DFT results

1. B4Mg11MnN12 in Amm2, #38, widely separated impurity pair: revPBE0 (remark: doubtful: it includes the strain energy of another functional's geometry) interaction energy of the pair (negative for attraction) 0.036 eV
2. Bi3InPd4 in Imm2, #44: r²SCAN density 11.06 g/cm³, mean distance to the nearest neighbour 2.786 Å, lattice constant a 4.227 Å, lattice constant b 11.51 Å, lattice constant c 7.206 Å, mean distance from Bi to its 6 nearest neighbours 2.831 Å
3. BaPPd in P213, #198, S at the P position (S(P)), sublattice concentration 1/16: HSE03 density of states within about 0.4 eV of the Fermi level 0.363 states/eV per atom
4. Ti4NbN4 in I4/m, (100) surface, 6.7 Å film: r²SCAN work function 2.85 eV
5. AsN2S2Y6(110) slab in C2/m, #12, film 10.6 angstroms in thickness: SevenNet-0 (machine-learned potential) surface energy 0.62 J/m2
6. ZrPt6Sn in P4/mmm, Sb substituting for Sn, 1 in 4: r²SCAN lattice constant a 4.022 Å, lattice constant c 8.085 Å, mean distance from the doped site to its 12 nearest neighbours 2.870 Å, change in volume per atom 0.265 %
7. BiC2GeTi4(11-20) slab in P-6m2, #187, film 7.9 angstroms in thickness: r²SCAN mean distance to the nearest neighbour 2.242 Å, distance between the film's outermost nuclei 7.893 Å, shortest distance between two atoms 2.006 Å
8. Bi2SeTe2(010) slab in P21/m, #11, film 4.3 angstroms in thickness: LDA theoretical smallest direct gap 0.638 eV; vs measured: Bi2SeTe2 (R-3m): band gap 0.3 eV (n-type)
9. BrCl5MnTl2 in I4mm, #107: GGA-PBEsol hole mass (harmonic mean over directions) 0.887 m_e, shear modulus (Hill average) 9.22 GPa, Young's modulus (Hill average) 24.07 GPa, highest zone-centre vibration of the computed cell 343.4 cm⁻¹, largest spin moment on one atom 2.800 μB, magnetocrystalline anisotropy (positive for an easy axis) -0.022 meV/atom
10. defect chalcopyrite Al2HgS4, Zn at the Al position (Zn(Al)) (site 2 of 2), sublattice concentration 1/16: GGA-PBEsol substitution energy 2.57 eV
11. Ag3VS3Se in R3m, Cd substituting for Ag, 1 in 12: HSE lattice constant a 8.782 Å, lattice constant c 10.31 Å, mean distance from the doped site to its 4 nearest neighbours 2.560 Å, change in volume per atom 1.103 %
12. Fe4MnNi4Pd in P4mm, #99: SevenNet-0 (machine-learned potential) bulk modulus 188 GPa